First-principles data

Q: What does PET-OMAD-S (machine-learned potential) give for RbO (No. 71)?
A: The Hill shear modulus is 7.96 GPa, the E<sub>VRH</sub> is 21.79 GPa, the VRH Poisson's ratio is 0.369, the speed of sound (longitudinal, polycrystalline) is 3.142 km/s, the v<sub>t</sub> (polycrystal) is 1.431 km/s and the θ<sub>D</sub> from elastic constants is 172.2 K.